rearranged form of bare C54-TiSi2(001), after adsorbing 7.7 H per nm², reaction 1/2 H2(g) → H(surface), 1.57 nm² cell
functional: r2SCAN+rVV10
remark: not checked against measurements; a rebuilt layer, which a real surface needn't reach
mean differential reaction energy over the range from zero to this coverage: -0.19 eV
mean energy change of the reaction on going from 5.1 nm⁻² to this coverage: -0.15 eV

Ir(111) with one Ir atom 4.4 Å below the surface replaced by Ag
functional: rev-vdW-DF2
vertical position of Ag above the clean surface's outermost atoms: -4.39 Å
off-site displacement of Ag: 0.01 Å
closest silver–iridium contact distance: 2.77 Å
AIM atomic charge q_Ag: 0.13 e
maximal displacement magnitude among host atoms: 0.06 Å